First-principles data

rhombohedral TlTcKH9 in R3, #146
functional: DFT (r2SCAN)
ρ_calc: 3.37 g/cm^3
cohesive energy per atom: 2.60 eV per atom

MgCu2-type Al2Sr in Fd-3m, #227
functional: DFT (r2SCAN)
ρ_calc: 3.34 g/cm^3
cohesive energy per atom: 3.28 eV per atom
electronic DOS g(EF): 0.44 per eV per atom
measured: Al2Sr (orthorhombic, Imma): density = 3.12 g/cm³

WNiB2 in Pnma
functional: DFT (LDA)
ρ_calc: 12.41 g/cm^3
electronic DOS g(EF): 0.23 per eV per atom

rhombohedral WMnI6 in R-3, #148
functional: r2SCAN+U+rVV10
ρ_calc: 6.11 g/cm^3
electronic DOS g(EF): 0.291 per eV per atom